DFT-PBE run on chromium iron oxide (CrFe3O6) (R3), -1% biaxial strain in the (0001) plane finished: largest single-site spin moment (m_max) = 3.435 Bohr magnetons, energy relative to the unstrained structure = 2.173 meV per atom, mean in-plane normal stress in the tension-positive convention = -3.420 GPa